Simulation summary

- Hf2(CN2)N2 (P-3m1): r2SCAN, of the electrons alone, at long wavelengths n 2.438, n_max − n_min 0.335
- La2Y4PdAg2 (I4/mmm), spin-unpolarized: r2SCAN average volume per atom 27.3 Å^3/atom
- CsSbAsF7 (P1), wavelength: 1064: at 1064 nm, r2SCAN carried to HSE06's gap by Miller's rule highest phase-matchable effective SHG coefficient at 1064 nm 0.70 pm/V, nonlinear optical figure of merit d²/n³ for phase matching at 1064 nm 0.14 pm²/V², Kurtz–Perry effective NLO coefficient dKP at a fundamental wavelength of 1064 nm 1.32 pm/V, largest nonlinear optical coefficient d at 1064 nm with all waves polarised in the same direction 2.59 pm/V
- NbRuSb half-Heusler, temperature: 300: r2SCAN Γ_4ph/Γ_total of heat-carrying phonons at 300 K (r2SCAN, BTE) 4 %, r2SCAN BTE mean free path Λ50 at 50% thermal conductivity accumulation at 300 K 68.1 nm
- Sr2AgReO6 (P21/c): r2SCAN average volume per atom 14.0 Å^3/atom
- KBeP (P4/nmm): r2SCAN CBM effective mass 0.48 m₀
- LaThSi2 (Cmcm): PBEsol electron-phonon resistivity at 300 K 36.7 μΩ cm
- T2 phase W5SiB2: a learned potential, Reuss's bound at 300 K, on a structure that the potential relaxed and DFT didn't Reuss-averaged bulk modulus BR at 300 K (ML potential) 301.9 GPa
- RbCl5 (I4/mmm): r2SCAN+rVV10 average volume per atom 32.7 Å^3/atom
- PdGe2Se2S2 (P2/m): HSE06 theoretical bandgap energy 1.60 eV
- sodium pertechnetate (NaTcO4) (I-42m): r2SCAN, of the electrons alone, at long wavelengths n 1.709, n_max − n_min 0.052
- InSnSBr (Pmn21): r2SCAN+rVV10 heat of formation -0.61 eV/atom
- RaNH (I4mm): PBEsol heat of formation -0.54 eV/atom
- BiHB2O5 (P1): r2SCAN net spin moment 0.00 μB/atom
- Ca2AsI (R-3m): G0W0@r2SCAN (with r2SCAN's spin-orbit coupling added) theoretical direct bandgap Eg,dir (G0W0 with SOC) 3.28 eV, theoretical Eg,dir − Eg (G0W0+SOC) 0.40 eV
- Cs2SrI2Cl2 (I4/mmm): r2SCAN+rVV10 density ρ 3.73 g/cm3, energy relative to the most stable decomposition products 22 meV/atom, cohesive energy per atom 3.55 eV/atom